r2SCAN+rVV10 predicts that the reaction MoO2Cl2 → MoO2Cl* + Cl* (opening one of the surface's Si-Si bonds) on Si(100)-(2×1), with one H on each dimer atom (1.18 nm² cell) (remark: this method missed its lab check on barriers; a lower path may exist; a lower, reacted state exists; a spin crossing wasn't calculated; other bonds change too) has a ΔE‡ (from the adsorbed state) of 1.19 eV.
r2SCAN+rVV10 gives the etch step (*O)3Si(CH3) + HF(g) + H2O(g) → (*O)3SiF + CH4(g) + H2O(g) (HF replacing CH3, with H2O as the proton's relay) on amorphous SiO$_{2}$ with a surface Si-CH$_{3}$ density of 4.1 nm⁻² (reacting Si initially has nearest neighbors O at 1.61, 1.64 and 1.66 Å and C at 1.84 Å and loses its bond to the one at 1.84 Å, 1.45 nm² cell) (remark: this method missed its lab check on barriers; a lower path may exist; may include the release of crowding strain; one patch of a glass that a learned potential made; one site of one small amorphous model) an intrinsic activation barrier (referenced to the adsorbed reactants) of 2.48 eV, a transition-state energy relative to the separated reactants of 1.35 eV and an activation energy of the reverse reaction starting from the adsorbed products of 3.54 eV.